Simulation summary

Q: What does PBEsol give for NdCu₂BiO₂Se₂ [P4mm, #99]?
A: The largest spin moment on one atom is 2.939 μB.

Task: estimate the HSE12s result for Gd₃Al₅O₁₂ garnet.
Answer: net moment 1.05 μB/atom

Q: What does PET-OMat-S (machine-learned potential) give for MgCdHgS₃ [C222₁, #20]?
A: The transverse speed of sound in a polycrystal is 1.950 km/s and the elastic Debye temperature is 222.1 K.

Task: estimate the r²SCAN result for TiNiSi2 [P4/mmm].
Answer: density of states within about 0.2 eV of the Fermi level 0.463 states/eV per atom and mean Fermi velocity 4.348 10⁵ m/s